Task: estimate the scalar-relativistic Hartree-Fock result for an isolated pair of neutral Mg and Os atoms (lowest electronic state found, relative to the separate atoms) (remark: not checked against measurements; lacks spin-orbit coupling, which matters here).
Answer: two-body interaction energy at 1.5 Å separation 15.31 eV, two-body interaction energy at 1.6 Å separation 10.57 eV, two-body interaction energy at 1.8 Å separation 5.045 eV, two-body interaction energy at 2 Å separation 2.256 eV, two-body interaction energy at 2.2 Å separation 0.891 eV and two-body interaction energy at 2.4 Å separation 0.316 eV